3C-silicon carbide, substitutional gold impurity at the silicon site (AuSi) by HSE06 hybrid DFT → nearest-neighbor Au-C distance (charge state -1) 2.11 Å, displacement of Au from the lattice site in charge state -1 0.05 Å, nearest-neighbor Au-C distance (charge state -2) 2.13 Å, displacement of Au from the lattice site in charge state -2 0.00 Å